r2SCAN predicts that xenotime yttrium phosphate (applied [100]–[001] shear of +6.75%) has a lowest zone-centre optic mode frequency (negative when imaginary) of 113.1 1/cm.
GFN1-xTB (tight binding) predicts that wurtzite indium nitride [P63mc] (+0.5% biaxial strain parallel to (0001)) has a lowest zone-centre optic mode frequency (negative when imaginary) of 67.67 1/cm.
SevenNet-0 (machine-learned potential) gives Sn2FeTaO6 [P4/mmm] (remark: not the ground state) a lowest zone-centre optic mode frequency (negative when imaginary) of -192.9 1/cm.
PBE gives CdCuO2 [P4/mmm] a lowest zone-centre optic mode frequency (negative when imaginary) of -180.1 1/cm.
MACE-MPA-0 (machine-learned potential) gives TaSnC2 [P-4m2] a lowest zone-centre optic mode frequency (negative when imaginary) of 88.28 1/cm.
r2SCAN predicts that marcasite-type osmium diphosphide (uniaxial strain ε = -1% along [100]) has a lowest zone-centre optic mode frequency (negative when imaginary) of 158.9 1/cm.
SevenNet-0 (machine-learned potential) predicts that Pt2BeSi [Fm-3m] (at the lattice parameters of Pt2BeGa) has a lowest zone-centre optic mode frequency (negative when imaginary) of -58.12 1/cm.
PBEsol gives aluminum monoselenide [I4/mcm] a lowest zone-centre optic mode frequency (negative when imaginary) of -118.2 1/cm.
PET-OMat-S (machine-learned potential) gives TiWRuCo [P4mm] a lowest zone-centre optic mode frequency (negative when imaginary) of 122.4 1/cm.
LDA gives B2 MgAg [Pm-3m] (uniaxial strain ε = +3% along [110]) a lowest zone-centre optic mode frequency (negative when imaginary) of 200.7 1/cm.
PET-MAD-S 1.6 (machine-learned potential) gives hcp iron [P63/mmc] (+1.5% biaxial strain parallel to (0001)) a lowest zone-centre optic mode frequency (negative when imaginary) of 243.3 1/cm.
GFN1-xTB (tight binding) predicts that Pb4SnSeTe4 [Imm2] has a lowest zone-centre optic mode frequency (negative when imaginary) of -66.09 1/cm.
MACE-MPA-0 (machine-learned potential) predicts that Mn4GaAlB4 [Cmmm] has a lowest zone-centre optic mode frequency (negative when imaginary) of 123.6 1/cm.
GFN1-xTB (tight binding) gives Sn3Si5 [P-43m] (uniaxial strain ε = -1.2% along [111]) a lowest zone-centre optic mode frequency (negative when imaginary) of 25.45 1/cm.
MACE-MPA-0 (machine-learned potential) gives Al2TaNbO8 [I-4m2] a lowest zone-centre optic mode frequency (negative when imaginary) of 124.6 1/cm.
PET-MAD-S 1.6 (machine-learned potential) predicts that ZrSiC2 [Cm] has a lowest zone-centre optic mode frequency (negative when imaginary) of 72.50 1/cm.
PET-MAD-S 1.6 (machine-learned potential) predicts that La2I3Br3 [P-6] has a lowest zone-centre optic mode frequency (negative when imaginary) of 59.00 1/cm.
Stillinger-Weber (force field) gives CdHgZn2S4 [P3m1] (-1% biaxial strain in the (10-10) plane) a lowest zone-centre optic mode frequency (negative when imaginary) of 49.69 1/cm.
PBEsol gives rock-salt tin monophosphide [Fm-3m] (uniaxial strain ε = -1.5% along [001]) a lowest zone-centre optic mode frequency (negative when imaginary) of 119.6 1/cm.
GFN1-xTB (tight binding) predicts that an atomically thin sheet of WMoS4 (both in-plane lattice constants changed by -0.5%) has a lowest zone-centre optic mode frequency (negative when imaginary) of 117.7 1/cm.
PET-OMAD-S (machine-learned potential) predicts that TaNbC2 [Pmm2] has a lowest zone-centre optic mode frequency (negative when imaginary) of 114.0 1/cm.
PBEsol predicts that YAlO3 [R-3c] (remark: doubtful) has a lowest zone-centre optic mode frequency (negative when imaginary) of 12.53 1/cm.
Stillinger-Weber (force field) gives wurtzite CdSe [P63mc] (+0.75% biaxial strain in the (0001) plane) a lowest zone-centre optic mode frequency (negative when imaginary) of 73.63 1/cm.
PET-OMAD-S (machine-learned potential) gives SnPbSi6 [R3m] (at the lattice parameters of SnGeSi6) a lowest zone-centre optic mode frequency (negative when imaginary) of 27.36 1/cm.
SevenNet-l3i5 (machine-learned potential) predicts that RuCo2PtSi8 [P4/mmm] (remark: doubtful: it relaxed to a cell whose proportions differ from the given one's by over 8%) has a lowest zone-centre optic mode frequency (negative when imaginary) of 50.48 1/cm.
MACE-MPA-0 (machine-learned potential) gives Pb4Sn3Se7 [R3m] a lowest zone-centre optic mode frequency (negative when imaginary) of 23.12 1/cm.
MACE-MPA-0 (machine-learned potential) predicts that TiSnTe [P3m1] has a lowest zone-centre optic mode frequency (negative when imaginary) of 50.90 1/cm.
vdW-DF-cx gives fluorite-type PtGa2 [Fm-3m] (-0.8% biaxial strain parallel to (001)) a lowest zone-centre optic mode frequency (negative when imaginary) of 157.4 1/cm.
PBEsol gives Na2PdC2 [P-3m1] (-1% biaxial strain in the (0001) plane) a lowest zone-centre optic mode frequency (negative when imaginary) of 89.39 1/cm.
PET-MAD-S 1.6 (machine-learned potential) predicts that KAl2Ga [F-43m] has a lowest zone-centre optic mode frequency (negative when imaginary) of 103.3 1/cm.
PBE predicts that magnesium telluride [P6422] has a lowest zone-centre optic mode frequency (negative when imaginary) of 27.13 1/cm.
PBEsol predicts that Mg2ZrSnO6 [I4/m] has a lowest zone-centre optic mode frequency (negative when imaginary) of -276.0 1/cm.